First-principles data

r2SCAN+U predicts that neutral V_Mn in orthorhombic BiMnO₃ (Mn-rich growth conditions) has a change in total magnetic moment of -7 μB.